DFT results

[r2SCAN] As₂GeIn₃SbSn [R3m]: net moment = 0.00 μB/atom
[r2SCAN] Zn3Be2O5 [Pmmm]: net moment = 0.00 μB/atom
[r2SCAN+rVV10] GeLa₂Te₄ [Cmcm]: net moment = 0.00 μB/atom
[r2SCAN] AlN₅Sr₃W [P1̄]: net moment = 0.00 μB/atom
[optB86b-vdW] Ti₂C (dititanium carbide) [P3̄m1]: net moment = 0.00 μB/atom
[r2SCAN] Lu2Y2FeCo3C4 [P-4m2]: net moment = 0.00 μB/atom
[r2SCAN] AlF₃ (aluminum fluoride) [R3]: net moment = 0.00 μB/atom
[r2SCAN] LaMn₂N₃Ni [Cmcm]: net moment = 0.00 μB/atom
[r2SCAN] FePt₂Ta [I4/mmm]: net moment = 0.66 μB/atom
[r2SCAN+rVV10] As₂Ge₃Se₃ [Cm]: net moment = 0.00 μB/atom
[r2SCAN] Au₂NV [C2/m]: net moment = 0.00 μB/atom
[r2SCAN+U] F₆MnPd [R3̄]: net moment = 0.00 μB/atom
[r2SCAN+rVV10] AuClTe₂ [Cmcm]: net moment = 0.00 μB/atom
[r2SCAN] C15 TiCo2 [Fd-3m]: net moment = 0.69 μB/atom
[r2SCAN] Cu₄Na₃O₈ [C2/m] (remark: the magnetic order is undecided): net moment = 0.07 μB/atom
[r2SCAN+rVV10] Hf₄S₅ [I4/mmm]: net moment = 0.00 μB/atom